Calculations on NiPdTe$_3$ (space group Pm) with DFT (r2SCAN) yield a plasma frequency of 3.60 eV, a rms Fermi velocity of 4.93 ×10⁵ m/s, a resistivity times mean free path of 20.2 ×10⁻¹⁶ Ω m², a lowest plasma frequency of 2.57 eV, a highest plasma frequency of 4.12 eV and a resistivity times mean free path along best axis of 16.1 ×10⁻¹⁶ Ω m².
Calculations on Ru$_2$Sb$_3$Te (space group Pm) with DFT (r2SCAN) yield a plasma frequency of 1.66 eV, a rms Fermi velocity of 3.54 ×10⁵ m/s, a resistivity times mean free path of 65.9 ×10⁻¹⁶ Ω m², a lowest plasma frequency of 0.77 eV, a highest plasma frequency of 2.54 eV and a resistivity times mean free path along best axis of 28.5 ×10⁻¹⁶ Ω m².
Calculations on Ca$_2$Ga$_2$Ni (space group C2/m) with DFT (r2SCAN) yield a plasma frequency of 3.30 eV, a rms Fermi velocity of 3.95 ×10⁵ m/s, a resistivity times mean free path of 19.5 ×10⁻¹⁶ Ω m², a lowest plasma frequency of 1.95 eV, a highest plasma frequency of 4.48 eV and a resistivity times mean free path along best axis of 11.1 ×10⁻¹⁶ Ω m².
With DFT (r2SCAN), we obtain for Ca$_5$Cu$_2$In (space group I4/mcm) a plasma frequency of 2.30 eV, a rms Fermi velocity of 3.24 ×10⁵ m/s, a resistivity times mean free path of 32.6 ×10⁻¹⁶ Ω m², a lowest plasma frequency of 2.27 eV, a highest plasma frequency of 2.34 eV and a resistivity times mean free path along best axis of 32.1 ×10⁻¹⁶ Ω m².
Calculations on MnTe$_6$Ti$_2$ (space group P-3m1) with r2SCAN+rVV10 yield a plasma frequency of 2.71 eV, a rms Fermi velocity of 3.89 ×10⁵ m/s, a resistivity times mean free path of 29.2 ×10⁻¹⁶ Ω m², a lowest plasma frequency of 1.67 eV, a highest plasma frequency of 3.10 eV and a resistivity times mean free path along best axis of 21.8 ×10⁻¹⁶ Ω m².
With DFT (r2SCAN), we obtain for Cs(O2)4 (space group C2/m) a plasma frequency of 0.73 eV, a rms Fermi velocity of 0.90 ×10⁵ m/s, a resistivity times mean free path of 87.2 ×10⁻¹⁶ Ω m², a lowest plasma frequency of 0.18 eV, a highest plasma frequency of 1.24 eV and a resistivity times mean free path along best axis of 30.9 ×10⁻¹⁶ Ω m².
With DFT (r2SCAN), we obtain for Ag$_3$Mg$_4$Rh$_2$ (space group P-3m1) a plasma frequency of 5.35 eV, a rms Fermi velocity of 7.75 ×10⁵ m/s, a resistivity times mean free path of 14.1 ×10⁻¹⁶ Ω m², a lowest plasma frequency of 4.59 eV, a highest plasma frequency of 5.70 eV and a resistivity times mean free path along best axis of 13.0 ×10⁻¹⁶ Ω m².
Calculations on Ba$_2$Bi$_3$Sr$_3$ (space group P6$_3$/mcm) with r2SCAN+rVV10 yield a plasma frequency of 0.82 eV, a rms Fermi velocity of 2.78 ×10⁵ m/s, a resistivity times mean free path of 211 ×10⁻¹⁶ Ω m², a lowest plasma frequency of 0.49 eV, a highest plasma frequency of 1.24 eV and a resistivity times mean free path along best axis of 98.1 ×10⁻¹⁶ Ω m².
Calculations on Co2Pt (space group Cmcm) with DFT (r2SCAN) yield a plasma frequency of 5.35 eV, a rms Fermi velocity of 5.10 ×10⁵ m/s, a resistivity times mean free path of 11.3 ×10⁻¹⁶ Ω m², a lowest plasma frequency of 5.18 eV, a highest plasma frequency of 5.52 eV and a resistivity times mean free path along best axis of 10.2 ×10⁻¹⁶ Ω m².
With DFT (r2SCAN), we obtain for Gd (space group Fm-3m) a plasma frequency of 2.80 eV, a rms Fermi velocity of 3.34 ×10⁵ m/s and a resistivity times mean free path of 22.4 ×10⁻¹⁶ Ω m².
With DFT (r2SCAN), we obtain for AsNV$_2$ (space group P6$_3$/mmc) a plasma frequency of 2.59 eV, a rms Fermi velocity of 1.76 ×10⁵ m/s, a resistivity times mean free path of 15.0 ×10⁻¹⁶ Ω m², a lowest plasma frequency of 2.50 eV, a highest plasma frequency of 2.78 eV and a resistivity times mean free path along best axis of 13.9 ×10⁻¹⁶ Ω m².
With DFT (r2SCAN), we obtain for ErCu4Cd (space group F-43m) a plasma frequency of 4.84 eV, a rms Fermi velocity of 5.56 ×10⁵ m/s and a resistivity times mean free path of 12.1 ×10⁻¹⁶ Ω m².